{"compound": "HgSb2", "space_group": "I4122", "method": "r2SCAN", "volume [Å³ per atom]": 32.6}
{"compound": "Ca2PtN2", "space_group": "C2/m", "system": "neutral N vacancy", "method": "r2SCAN+rVV10", "change of the net moment by a vacancy [μB]": 1}
{"compound": "BeZnSi2As4", "space_group": "I-4", "system": "Bi_Si center", "method": "r2SCAN, against HSE06's band edges", "defect's donor level, below the conduction-band bottom [eV]": 0.99, "defect's acceptor level, above the valence-band top [eV]": 1.29, "defect's deepest level, from the nearer band edge [eV]": 0.77}
{"compound": "Mg2SeS", "space_group": "P-4m2", "method": "the study of doping limits (r2SCAN+rVV10, against HSE06's band edges)", "n-type doping limit below the conduction-band bottom [eV]": -0.74, "p-type doping limit above the valence-band top [eV]": 0.38}
{"compound": "MnNi4Zn3", "space_group": "I4/mmm", "method": "r2SCAN", "density [g/cm³]": 8.59, "energy above competing phases [meV/atom]": 30, "cohesive energy [eV/atom]": 3.52, "states at Fermi level [per eV per atom]": 0.33}
{"compound": "GeSiS4", "space_group": "I-4", "method": "r2SCAN+rVV10", "density [g/cm³]": 2.81, "energy above competing phases [meV/atom]": -1, "cohesive energy [eV/atom]": 4.11}
{"compound": "TaNb6Sb", "space_group": "Pm-3", "system": "(210) surface", "method": "PBEsol", "work function [eV]": 3.94}
{"compound": "Cu2SnTe2S", "space_group": "Imm2", "method": "r2SCAN+rVV10", "elongation of the equilibrium shape": 1.06, "flatness of the equilibrium shape": 1.023, "share of the equilibrium shape on its main form of face [%]": 39, "mean surface energy of the equilibrium shape [J/m²]": 0.44, "formation energy of a 5 nm particle [eV per atom]": -0.128, "sphericity of the equilibrium shape": 0.91}